Calculated properties

We ran vdW-DF2 on Mo2TaS5Te in P3m1 and found that its E_form is -0.83 eV per atom.
We ran HSE06 on InFeMn in Pnma (remark: doubtful: it relaxed to a cell whose proportions differ from the given one's by over 8%) and found that its E_form is 0.07 eV per atom.
We ran BEEF-vdW on ordered SnTaTe0.25Se0.75 in I4mm and found that its E_form is 0.00 eV per atom.
We ran r2SCAN on FeY6As2 in P-62m (remark: doubtful) and found that its E_form is -0.73 eV per atom.
We ran PBEsol on Zr3HfSiO10 in R3m and found that its E_form is -3.17 eV per atom.
When InAsO4 in C2221 is calculated with SevenNet-l3i5+D3(BJ) (machine-learned potential), the E_form is -1.33 eV per atom. Experiment gives InAsO4 (phase not stated) a formation enthalpy of -233.8 kcal/mol (298 K).
When Ni5CoTe8 in F-43m is calculated with PBEsol, the E_form is -0.22 eV per atom.
We ran LDA on CoCu2Nb in P4/mmm (remark: doubtful: it includes the strain energy of another functional's geometry) and found that its E_form is 0.12 eV per atom.